Computed values

According to DFT (PBEsol), tetragonal Sc<sub>2</sub>O<sub>2</sub>ClI (P4mm) has a V/N of 18.6 Å^3/atom.

According to SevenNet-l3i5 (machine-learned potential), rhombohedral HfLa<sub>2</sub>MgO<sub>6</sub> (R-3) has a V/N of 13.3 Å^3/atom.

According to HSE06 hybrid DFT, rhombohedral TiHf<sub>2</sub>N<sub>2</sub> (R-3m) has a V/N of 12.9 Å^3/atom.

According to r2SCAN meta-GGA, triclinic SnAg<sub>2</sub>BeTe<sub>3</sub>Se (P1) has a V/N of 28.8 Å^3/atom.

According to optB86b-vdW, trigonal Be<sub>2</sub>LiNaSb<sub>2</sub> (P-3m1) has a V/N of 19.9 Å^3/atom.

At the PET-OMAD-S (machine-learned potential) level, cubic VRbN<sub>2</sub> (Fd-3m) shows a V/N of 17.4 Å^3/atom.

At the DFT-LDA level, tetragonal Li<sub>2</sub>RbCsS<sub>2</sub> (P4mm) shows a V/N of 22.8 Å^3/atom.

According to DFT (PBEsol), tetragonal NiPt<sub>2</sub>W (I4/mmm) has a V/N of 13.9 Å^3/atom.